First-principles data

When a 2D slab of ordered WS₁.₅Se₀.₅ is calculated with AM05 (remark: doubtful), the IP is 5.5 eV.
When a 2D slab of ordered W₀.₅Mo₀.₅S₂ is calculated with GGA-PBE, the IP is 5.8 eV.
When a sheet of ScAsSe2Te (on the lattice of ScSbSe2Te) is calculated with GGA-PBEsol (remark: doubtful), the IP is 5.0 eV.
We ran GGA-PBE on a 2D slab of gallium sulfide GaS (+4.8% in-plane biaxial strain) and found that its IP is 6.1 eV.